Computed values

[DFT-r2SCAN] In2Al5As6Sb (space group R3m) (remark: without LO-TO splitting): ω_max(Γ) = 378 cm-1
[PET-MAD-S 1.6 (machine-learned potential)] Ge₂HfNb₂Y (space group P4mm, no. 99) (remark: without LO-TO splitting): ω_max(Γ) = 246 cm-1